Simulation summary

Sc2As [P4/nmm], (001) surface, 14.8 Å film by vdW-DF-cx → electronic DOS in a window of about ±0.2 eV centered on the Fermi energy 0.942 states/eV per atom
Cu₃NiPt [Imm2, orthorhombic], (110) surface plane, 4.2 Å thick layer by PBEsol → electronic DOS in a window of about ±0.2 eV centered on the Fermi energy 1.062 states/eV per atom
SnBa₄P [P4/mmm, tetragonal], (101) surface plane, 18.2 Å thick layer by PBEsol → electronic DOS in a window of about ±0.2 eV centered on the Fermi energy 0.685 states/eV per atom
Mo3Ru5 [P-6m2], (11-20) surface, 5.5 Å film by r2SCAN → electronic DOS in a window of about ±0.2 eV centered on the Fermi energy 1.081 states/eV per atom
Ag₅Pt₃ [P4/mmm, tetragonal] by rMS-RPBEl → electronic DOS in a window of about ±0.2 eV centered on the Fermi energy 0.745 states/eV per atom
Pd₇Rh₂ [P3̄1m, trigonal], (101̄0) surface plane, 12.3 Å thick layer by PBEsol → electronic DOS in a window of about ±0.2 eV centered on the Fermi energy 2.082 states/eV per atom
CoIn2, (101) film, about 8 Å thick, with Ni for the outermost Co by vdW-DF2 (remark: doubtful) → electronic DOS in a window of about ±0.2 eV centered on the Fermi energy 0.717 states/eV per atom
Au₃Sb₂ [R3̄m, rhombohedral] by r2SCAN → electronic DOS in a window of about ±0.2 eV centered on the Fermi energy 0.415 states/eV per atom
Ru₂HoSi₂ [I4/mmm, tetragonal] by HSE03 → electronic DOS in a window of about ±0.2 eV centered on the Fermi energy 0.393 states/eV per atom, spin polarisation near the Fermi level -3.91 %, largest local magnetic moment (spin contribution) 4.051 μ_B; vs observed: ordered moment 9.25 μB (for Ho)
InHf₂N [R3m, rhombohedral], (112̄0) surface plane, 8.0 Å thick layer by r2SCAN+SOC → electronic DOS in a window of about ±0.2 eV centered on the Fermi energy 0.608 states/eV per atom
SnZn₃Ca₄ [R3̄m, rhombohedral] by r2SCAN → electronic DOS in a window of about ±0.2 eV centered on the Fermi energy 0.632 states/eV per atom
AuZr₈ [I4/mmm, tetragonal], (110) surface plane, 13.5 Å thick layer by r2SCAN → electronic DOS in a window of about ±0.2 eV centered on the Fermi energy 1.445 states/eV per atom
Y₂LaMg₅ [I4/mmm, tetragonal], (100) surface plane, 13.2 Å thick layer by HSE06 → electronic DOS in a window of about ±0.2 eV centered on the Fermi energy 0.791 states/eV per atom
Mo3CrC4 [Imm2], (100) surface, 5.7 Å film by r2SCAN → electronic DOS in a window of about ±0.2 eV centered on the Fermi energy 0.555 states/eV per atom
Mg4Ga2N [I41/amd], (110) surface, 6.0 Å film by r2SCAN → electronic DOS in a window of about ±0.2 eV centered on the Fermi energy 0.328 states/eV per atom
ZnLaAsN [R3m, rhombohedral], (112̄0) surface plane, 4.0 Å thick layer by r2SCAN+SOC → electronic DOS in a window of about ±0.2 eV centered on the Fermi energy 0.953 states/eV per atom
HfAuCuZn [F-43m] by r2SCAN → electronic DOS in a window of about ±0.2 eV centered on the Fermi energy 0.336 states/eV per atom, mean Fermi speed 6.269 10⁵ m/s
AgAl3 [P4/nmm], (100) surface, 8.6 Å film by HISS → electronic DOS in a window of about ±0.2 eV centered on the Fermi energy 0.347 states/eV per atom
CuUGe [P6̄m2, hexagonal], (112̄0) surface plane, 6.1 Å thick layer by PBEsol → electronic DOS in a window of about ±0.2 eV centered on the Fermi energy 2.423 states/eV per atom, spin polarisation near the Fermi level 77.63 %, largest local magnetic moment (spin contribution) 2.212 μ_B
Ag₂PtMg₆ [P3̄m1, trigonal], (101̄1) surface plane, 3.7 Å thick layer by r2SCAN (remark: doubtful) → electronic DOS in a window of about ±0.2 eV centered on the Fermi energy 0.462 states/eV per atom
TiCrIrZn [F-43m] by LDA → electronic DOS in a window of about ±0.2 eV centered on the Fermi energy 0.356 states/eV per atom, mean Fermi speed 2.268 10⁵ m/s, spin polarisation near the Fermi level -67.98 %, largest local magnetic moment (spin contribution) 2.718 μ_B
AlV₃ [Cmmm, orthorhombic] by PBEsol → electronic DOS in a window of about ±0.2 eV centered on the Fermi energy 1.175 states/eV per atom, mean Fermi speed 2.820 10⁵ m/s
IrW [P4/mmm, tetragonal], (110) surface plane, 5.8 Å thick layer by PBEsol → electronic DOS in a window of about ±0.2 eV centered on the Fermi energy 0.992 states/eV per atom
AlCu₂Ag [Pmmn, orthorhombic], (001) surface plane, 14.0 Å thick layer by r2SCAN+SOC → electronic DOS in a window of about ±0.2 eV centered on the Fermi energy 0.275 states/eV per atom